Simulation summary

PBEsol run on Ba-doped polar orthorhombic HfO₂ (Pca2₁) with Ba on 3.12% of cation sites and charge-compensating vacancies on 1.56% of O sites, (111) film, -2% biaxial strain, one Hf₃₁BaO₆₃ SQS (remark: not checked against measurements) finished: average low-frequency dielectric constant at constant strain = 21.6, through-thickness static dielectric constant at fixed strain = 23.2, average high-frequency dielectric constant ε_∞ = 5.14, ε_11^S (static, a = long axis) = 19.4, strain-clamped static dielectric constant ε_bb = 22.5, ε_33^S (static, polar axis c) = 22.8
LDA run on charge-compensated Mg-doped tetragonal HfO₂ (P42/nmc) with Mg on 6.25% of cation sites and vacancies on 3.12% of O sites, 0% biaxial strain relative to the polar phase's (111) plane, lowest-energy orientation for this phase, one Hf₃₀Mg₂O₆₂ SQS cell (remark: the same calculation in r2SCAN+rVV10 missed its lab check; the tetragonal cell is distorted, and is tetragonal only on average) finished: average low-frequency dielectric constant at constant strain = 31.8, zero-frequency out-of-plane permittivity, strain-clamped, with the fourfold axis roughly 55° from the film normal = 31.8, minimum principal value of the static relative permittivity tensor at fixed strain = 20.2, intermediate principal static dielectric constant (strain-clamped) = 33.4, highest principal component of the static clamped-strain permittivity = 41.8
r²SCAN+rVV10 run on Y-doped polar orthorhombic ZrO₂ (Pca2₁) with Y on 6.25% of cation sites and charge-compensating vacancies on 1.56% of O sites, (111) film, -3% biaxial strain, one Zr₃₀Y₂O₆₃ SQS (remark: not checked against measurements) finished: average low-frequency dielectric constant at constant strain = 26.0, through-thickness static dielectric constant at fixed strain = 26.0, average high-frequency dielectric constant ε_∞ = 4.98, ε_11^S (static, a = long axis) = 20.2, strain-clamped static dielectric constant ε_bb = 24.8, ε_33^S (static, polar axis c) = 33.0
r2SCAN run on ZrO₂ with the monoclinic P21/c structure, Sr acceptors on 3.12% of the cation sublattice, O-site vacancies (1.56%) providing charge compensation, +3% biaxial strain relative to the polar phase's (001) plane, lowest-energy orientation for this phase, one Zr₃₁SrO₆₃ SQS cell (remark: not checked against measurements) finished: average low-frequency dielectric constant at constant strain = 20.8, ε_zz(0) at fixed strain, z along the film normal, long and twofold axes perpendicular to z = 22.5, average high-frequency dielectric constant ε_∞ = 4.77, minimum principal value of the static relative permittivity tensor at fixed strain = 17.8, intermediate principal static dielectric constant (strain-clamped) = 22.0, highest principal component of the static clamped-strain permittivity = 22.6
PBEsol run on charge-compensated Tm-doped tetragonal ZrO₂ (P42/nmc) with Tm on 18.8% of cation sites and vacancies on 4.69% of O sites, relaxed lattice parameters and positions (zero stress), one Zr₂₆Tm₆O₆₁ SQS, no configurational averaging (remark: the same calculation in r2SCAN+rVV10 missed its lab check; nearer to cubic than to tetragonal) finished: average low-frequency dielectric constant at constant strain = 35.0, minimum principal value of the static relative permittivity tensor at fixed strain = 32.4, intermediate principal static dielectric constant (strain-clamped) = 35.2, highest principal component of the static clamped-strain permittivity = 37.2
LDA run on polar orthorhombic (Pca21) Hf0.5Zr0.5O2 with Eu on 6.25% of the cation sites and compensating vacancies on 1.56% of the O sites, stress-free, one quasi-random Hf15Zr15Eu2O63 cell finished: average low-frequency dielectric constant at constant strain = 23.1, ε_11^S (static, a = long axis) = 20.1, strain-clamped static dielectric constant ε_bb = 24.7, ε_33^S (static, polar axis c) = 24.5
LDA run on Hf₀.₅Zr₀.₅O₂ with the monoclinic P21/c structure, Ga acceptors on 12.5% of the cation sublattice, O-site vacancies (3.12%) providing charge compensation, 0% biaxial strain relative to the polar phase's (111) plane, lowest-energy orientation for this phase, one Hf₁₄Zr₁₄Ga₄O₆₂ SQS cell (remark: not checked against measurements; the monoclinic phase is strongly distorted) finished: average low-frequency dielectric constant at constant strain = 22.8, static relative permittivity perpendicular to the film, strain fixed, long axis ~55° and twofold axis ~55° from the normal, normal in its acute angle = 21.4, average high-frequency dielectric constant ε_∞ = 5.01, minimum principal value of the static relative permittivity tensor at fixed strain = 17.0, intermediate principal static dielectric constant (strain-clamped) = 21.8, highest principal component of the static clamped-strain permittivity = 29.8
PBEsol run on (P + N)-doped rutile TiO₂ (8-f.u. cell, 1 Ti replaced with P, 1 O replaced with N), lowest-energy ordering found, stress-free lattice, symmetry P1, ideal rutile axes chosen so that a ≤ b, single domain, mechanically clamped response at 0 K (remark: the same calculation in r2SCAN+rVV10 missed its lab check; the cell is polar, so this may be a frozen ferroelectric's response; undoped rutile TiO2 comes out much too soft) finished: average static dielectric constant = 74.9, static ε_r (E ∥ a) = 56.1, static κ along the b axis = 88.5, static k value in the c direction = 80.0
LDA run on polar orthorhombic (Pca21) Hf0.5Zr0.5O2 with La on 6.25% of the cation sites and compensating vacancies on 1.56% of the O sites, (111) film at +2% biaxial strain, one quasi-random Hf15Zr15La2O63 cell (remark: not checked against measurements) finished: average low-frequency dielectric constant at constant strain = 27.1, through-thickness static dielectric constant at fixed strain = 26.2, average high-frequency dielectric constant ε_∞ = 5.28, ε_11^S (static, a = long axis) = 22.5, strain-clamped static dielectric constant ε_bb = 28.0, ε_33^S (static, polar axis c) = 30.8
LDA run on anatase-type TiO₂ containing 2 oxygen vacancies and 4 Ti-site Al for every 16 formula units, lowest-energy configuration in the search, zero-stress geometry, symmetry P-1, a ≤ b along the parent anatase axes, single-domain crystal at constant strain, 0 K (remark: the same calculation in r2SCAN+rVV10 missed its lab check; a lower form of the anatase cell exists) finished: average static dielectric constant = 18.1, static ε_r (E ∥ a) = 17.2, static κ along the b axis = 20.3, static k value in the c direction = 16.8
LDA run on monoclinic (P21/c) ZrO2 with Sm on 6.25% of the cation sites and compensating vacancies on 1.56% of the O sites, stress-free, one quasi-random Zr30Sm2O63 cell finished: average low-frequency dielectric constant at constant strain = 19.2, minimum principal value of the static relative permittivity tensor at fixed strain = 16.2, intermediate principal static dielectric constant (strain-clamped) = 19.8, highest principal component of the static clamped-strain permittivity = 21.7
PBEsol run on P21/c monoclinic ZrO₂ with 6.25% La and 3.12% Si cation-site substitution and 1.56% compensating O-site vacancies, relaxed lattice parameters and positions (zero stress), one Zr₂₉La₂SiO₆₃ SQS, no configurational averaging finished: average low-frequency dielectric constant at constant strain = 21.1, minimum principal value of the static relative permittivity tensor at fixed strain = 17.8, intermediate principal static dielectric constant (strain-clamped) = 21.5, highest principal component of the static clamped-strain permittivity = 24.1
PBEsol run on Sn-alloyed polar Pca2₁ ZrO₂ with Sn on 18.8% of cation sites, relaxed lattice parameters and positions (zero stress), one Zr₂₆Sn₆O₆₄ SQS, no configurational averaging finished: average low-frequency dielectric constant at constant strain = 26.4, ε_11^S (static, a = long axis) = 20.9, strain-clamped static dielectric constant ε_bb = 27.9, ε_33^S (static, polar axis c) = 30.5
r²SCAN+rVV10 with PBEsol's Born charges and ε∞ run on perovskite SrTiO₃ with 1 Mg substituting for Ti and 1 O vacancy per 4 formula units, lowest-energy configuration found, zero stress, space group Pm, pseudocubic axes a ≤ b ≤ c, single-domain response at 0 K and constant strain (remark: this method missed its lab check; a very soft mode makes the permittivity uncertain along one axis; the cell is polar, so this may be a frozen ferroelectric's response; omits the quantum motion that keeps real SrTiO3 non-polar) finished: average static dielectric constant = 146, static ε_r (E ∥ a) = 91.7, static κ along the b axis = 66.3, static k value in the c direction = 280
PBEsol run on P42/nmc-phase Hf₀.₅Zr₀.₅O₂ (tetragonal), -1% biaxial strain relative to the polar phase's (111) plane, lowest-energy orientation for this phase, one Hf₁₆Zr₁₆O₆₄ SQS cell (remark: the same calculation in r2SCAN+rVV10 missed its lab check; functionals disagree widely) finished: average low-frequency dielectric constant at constant strain = 73.2, zero-frequency out-of-plane permittivity, strain-clamped, with the fourfold axis roughly 55° from the film normal = 106.9, minimum principal value of the static relative permittivity tensor at fixed strain = 18.8, intermediate principal static dielectric constant (strain-clamped) = 55.0, highest principal component of the static clamped-strain permittivity = 145.7
HSE06 run on polar Pca2₁ phase of ZrO₂ with 6.25 cat.% Al and compensating vacancies on 1.56% of O sites, the Al filling adjacent cation planes perpendicular to b in turn, Zr₃₀Al₂O₆₃ supercell, cell shape and volume relaxed to zero stress finished: average low-frequency dielectric constant at constant strain = 26.5, ε_11^S (static, a = long axis) = 19.9, strain-clamped static dielectric constant ε_bb = 27.7, ε_33^S (static, polar axis c) = 32.0